Calculated properties

At the level of a mean-field microkinetic model on optB88-vdW//rev-vdW-DF2 (worse than guessing on published processes), Ni grown on Ni(111) by thermal ALD with NiCp(NO) as the precursor and O₂ then H₂ as sequential co-reactants (doses: 10 Pa for 2 s then 100 Pa for 10 s then 100 Pa for 10 s, with 5 s purges) (remark: this model missed its lab check; the model has no sink for the precursor's carbon, so any that stays limits growth) shows a lowest temperature of the ALD window (scanned from 50 to 400 °C) of 225 °C.

At the level of a mean-field microkinetic model on r2SCAN+rVV10//rev-vdW-DF2 (worse than guessing on published processes), thermal ALD of Pt on Pt(111) from Pt(MeCp)(CH3)3, then NH3, then H2 (doses: 10 Pa for 2 s then 100 Pa for 10 s then 100 Pa for 10 s, with 5 s purges) (remark: this model missed its lab check; the model has no sink for the precursor's carbon, so any that stays limits growth; the window has gaps) shows a lowest temperature of the ALD window (scanned from 50 to 400 °C) of 300 °C.

According to a mean-field microkinetic model on optB88-vdW//rev-vdW-DF2 (worse than guessing on published processes), Ir growth on Ir(111) by thermal ALD with sequential exposures to Ir(hexafluoroacetylacetonate)(CO)₂ and N₂O (doses: 10 Pa for 2 s then 100 Pa for 10 s, with 5 s purges, hfac: hexafluoroacetylacetonate) (remark: this model missed its lab check; the model has no sink for the precursor's carbon, so any that stays limits growth) has a lowest temperature of the ALD window (scanned from 50 to 400 °C) of 250 °C.

According to a mean-field microkinetic model on optB88-vdW//rev-vdW-DF2 (worse than guessing on published processes), thermal atomic layer deposition of rhodium on Rh(211) from cyclopentadienylbis(ethylene)rhodium(I) with O₂ as the co-reactant (doses: 10 Pa for 2 s then 100 Pa for 10 s, with 5 s purges) (remark: this model missed its lab check; every site acts as a step edge in the model; the precursor already loosens a ligand as it lands; the model has no sink for the precursor's carbon, so any that stays limits growth; crowding rests on a rough rule; saturation is unsure, as dense layers rebuild the surface; near this end, the cycles swing, perhaps falsely, and their mean is taken) has a lowest temperature of the ALD window (scanned from 50 to 400 °C) of 200 °C.

According to a mean-field microkinetic model on RPBE//rev-vdW-DF2 (worse than guessing on published processes), the Ru(acac)3/purge/O₃/purge/H₂/purge recipe for thermal ALD of Ru on Ru(101̄1) (doses: 10 Pa for 2 s then 100 Pa for 10 s then 100 Pa for 10 s, with 5 s purges, acac: acetylacetonate) (remark: this model missed its lab check; the precursor already loosens a ligand as it lands; the model has no sink for the precursor's carbon, so any that stays limits growth; saturation is unsure, as dense layers rebuild the surface) has a lowest temperature of the ALD window (scanned from 50 to 400 °C) of 125 °C.

According to a mean-field microkinetic model on rev-vdW-DF2 (worse than guessing on published processes), thermal ALD of CoSi on Co/Si-terminated CoSi(100) from Co(iPr-amd)2, then SiHCl3, then H2 (doses: 10 Pa for 2 s then 100 Pa for 10 s then 100 Pa for 10 s, with 5 s purges, iPr-amd: N,N'-diisopropylacetamidinate) (remark: this model missed its lab check; growth from the precursor alone may be false; the precursor already loosens a ligand as it lands; the model has no sink for the precursor's carbon, so any that stays limits growth; some by-products' volatility is assumed; rests on which adsorbates are assumed to crowd each other; the precursor may go on decomposing, so the real window may end far lower; the film may be impure; near this end, growth that counts as self-limited may still rise with the dose) has a lowest temperature of the ALD window (scanned from 50 to 400 °C) of 250 °C.

According to a mean-field microkinetic model on rev-vdW-DF2 (worse than guessing on published processes), W(110) surface under thermal ALD of W with WF₆, NH₃ and H₂ supplied in turn (doses: 10 Pa for 2 s then 100 Pa for 10 s then 100 Pa for 10 s, with 5 s purges) (remark: this model missed its lab check; saturation is unsure, as dense layers rebuild the surface) has a lowest temperature of the ALD window (scanned from 50 to 400 °C) of 225 °C and a highest temperature of the ALD window (scanned from 50 to 400 °C) of 400 °C.